Simulation summary

Y<sub>2</sub>MnCo<sub>3</sub> (space group C2/c); r2SCAN; total magnetic moment per atom: 1.03 Bohr magnetons per atom
trilithium heptaphosphide (Li<sub>3</sub>P<sub>7</sub>) (space group P2<sub>1</sub>2<sub>1</sub>2<sub>1</sub>); r²SCANh; total magnetic moment per atom: 0.00 Bohr magnetons per atom
NaLiO (space group P4/nmm); r²SCANh; E<sub>f</sub>: -1.66 eV atom⁻¹
lithium zirconium nitride (Li<sub>2</sub>ZrN<sub>2</sub>) (space group P-3m1); r2SCAN; E<sub>f</sub>: -1.31 eV atom⁻¹